r²SCAN gives OsPt$_{3}$Sc$_{2}$Zr$_{2}$ (space group Pn$\bar{3}$m) an atomic volume of 18 Å³ per atom.
r²SCAN gives LaOPTc (space group P4/nmm) (remark: the magnetic order is undecided) a magnetic moment per atom of 0.0 μB per atom.
r²SCAN predicts that CaCCl (space group C2/m) has a D$_{calc}$ of 2.17 g/cm³, an energy above the convex hull of competing phases of 90 meV per atom and a cohesive energy (E$_{coh}$) of 5.09 eV per atom.
r²SCAN predicts that B$_{2}$LaN$_{3}$ (space group Fdd2) has a formation energy of -1.3 eV per atom.
GGA-PBE gives Ag$_{2}$BiS$_{4}$Y (space group P3m1) a calculated smallest direct gap of 1.07 eV.
r²SCAN+D4 predicts that ClF$_{4}$NO$_{2}$ (space group I4/mcm) has a principal component of the electric field gradient at the chlorine nucleus of -74.55 10²¹ V/m², an asymmetry parameter of the electric field gradient at the chlorine site of 0.00, a pure quadrupole resonance frequency of ³⁵Cl of 73.64 MHz and a ³⁵Cl quadrupolar coupling constant C$_{Q}$ of 147.28 MHz.
r²SCAN predicts that LiTaMoO6 (space group Pbcn) has a D$_{calc}$ of 6.32 g/cm³, an energy above the convex hull of competing phases of 50 meV per atom and a cohesive energy (E$_{coh}$) of 6.10 eV per atom.
r²SCAN predicts that LuS$_{2}$Sc (space group P6$_{3}$/mmc) has a D$_{calc}$ of 6.29 g/cm³, an energy above the convex hull of competing phases of 35 meV per atom, a cohesive energy (E$_{coh}$) of 5.63 eV per atom and a density of states at the Fermi level of 0.20 per eV per atom.